## barium silver oxide (BaAg$_{2}$O$_{2}$) (space group #141)
PBEsol results
length of lattice vector a: 5.819 Å
c: 10.77 Å
density ρ: 7.016 g/cm³
average nearest-neighbor distance: 2.161 Å
min. Ag–1NN distance: 2.054 Å
largest Ag–ligand distance in the first coordination shell: 2.054 Å

## Fe-Co-Ni compound Fe$_{2}$Co$_{3}$Ni$_{3}$ (space group #115), +1% equibiaxial strain in (001)
LDA results
volume: 10.3 Å³ per atom

## bismuth scandium aluminum oxide (Bi$_{2}$ScAlO$_{6}$) (space group #123)
r2SCAN results
volume: 11.8 Å³ per atom

## ordered Ge$_{1.5}$Si$_{1.5}$N$_{4}$ (space group #174), uniaxial ε_[0001] = +1%, ε$_{⊥}$ = 0
PBEsol results
average nearest-neighbor distance: 1.771 Å
min. N–1NN distance: 1.738 Å
largest N–ligand distance in the first coordination shell: 1.860 Å